{"compound": "cubic Ni3MgO4", "space_group": "Pm-3n", "method": "PBEsol", "remark": "doubtful: it includes the strain energy of another functional's geometry", "ΔE_f [eV/atom]": -1.35}
{"compound": "monoclinic Cs2Fe2Ta4O13", "space_group": "C2/m", "method": "r2SCAN", "maximum local spin moment [Bohr magnetons]": 3.640}
{"compound": "orthorhombic Ga6SbBi5", "space_group": "Pmm2", "method": "MACE-MPA-0 (machine-learned potential)", "isotropic shear modulus μ (Hill approximation) [GPa]": 18.84, "VRH Young's modulus [GPa]": 49.63, "polycrystalline Poisson's ratio ν (Hill average)": 0.317, "longitudinal sound speed in the polycrystalline material [km/s]": 3.207, "v_t (polycrystal) [km/s]": 1.660, "elastic-constant Debye temperature T_D [K]": 174.1}
{"compound": "cubic MgAuAl", "space_group": "F-43m", "system": "with the lattice vectors of LuAuAl", "method": "r2SCAN", "min. optical phonon freq. at Γ (imag. as negative) [cm^-1]": 135.0}
{"compound": "hexagonal BaPd5", "space_group": "P6/mmm", "method": "PBE", "remark": "without LO-TO splitting", "highest optical phonon frequency at Γ [cm^-1]": 214}
{"compound": "Co3NiC2", "space_group": "Pm", "system": "-2.4% biaxial strain in the (001) plane", "method": "PBEsol", "remark": "doubtful", "E(ε) − E(0) [meV per atom]": 11.16}
{"compound": "tetragonal ordered Hf0.25Zr0.25Ti0.5O2", "space_group": "I-4m2", "method": "PBE", "mean atomic volume [Å^3/atom]": 12.5}
{"compound": "tetragonal CdFe2O4", "space_group": "I4_1/amd", "method": "MACE-MPA-0 (machine-learned potential)", "remark": "doubtful", "bulk modulus B [GPa]": 148}
{"compound": "rhombohedral BiFeO3", "space_group": "R3c", "system": "at 2 GPa", "method": "PBEsol+U", "net magnetization [μ_B/atom]": 0.00, "experimental value": "BiFeO3 (perovskite): saturation moment per atom = 0.01 μB (in a saturating field, 5 K, weak ferromagnetism of canted antiferromagnet, epitaxial film, SQUID magnetometry)"}
{"compound": "La3TlC", "space_group": "Pm-3m", "method": "PBE", "bulk modulus B [GPa]": 56}
{"compound": "rhombohedral ZrTa6C7", "space_group": "R-3m", "system": "at 8 GPa", "method": "r2SCAN", "DOS within ~0.4 eV of E_F [states/eV per atom]": 0.274}
{"compound": "rhombohedral ordered Sn0.5Ge2.5N4", "space_group": "R-3m", "method": "r2SCAN+rVV10", "remark": "doubtful", "hole eff. mass (directional harmonic avg.) [m_e]": 0.798}